Computed values

[HSE06 on r²SCAN geometries] a-InGaZnO4 (cooling rate 270 K/ps), Zn atom (bonded to 5 O; to 4 O without the defect; 3.52 Å from the defect) at an O vacancy (charge +2; the missing O was bonded to 1 In, 1 Ga and 1 Zn; nearest metals Zn at 1.7 Å, In at 2.1 Å, Ga at 2.9 Å, Zn at 3.2 Å and Zn at 3.5 Å) (remark: such values missed their lab check; a learned potential made the glass; includes a lasting rearrangement of the glass): ⁶⁷Zn quadrupolar coupling constant C_Q = 21.5 MHz